First-principles data

MgZn2O3 [I-4m2], +4.5% uniaxial strain along [001]; PBE+D3(BJ); average volume per atom: 12.1 A^3/atom